Calculated properties

Within r2SCAN+SOC, a Ta2W2Mo(0001) slab [R-3m] (d_slab = 13.7 Å) is found to have a surface energy γ of 3.51 J/m2. Within r2SCAN+D3(BJ), germanium nitride [P31c] is found to have a calculated maximum bandgap in the neighbourhood of the Fermi energy of 2.854 eV and a calculated gap between the highest occupied and lowest unoccupied levels of 2.854 eV. TaIrGe [Pnma] was studied in PBEsol, where its E_form equals -0.50 eV per atom. Within r2SCAN+rVV10, the neutral point defect V(Ni) in Fe5Co2Ni [Pm] (32-atom host supercell, chemical potentials taken from the elemental phases) (remark: doubtful: it includes the strain energy of another functional's geometry) is found to have a defect formation enthalpy ΔHf of 2.31 eV.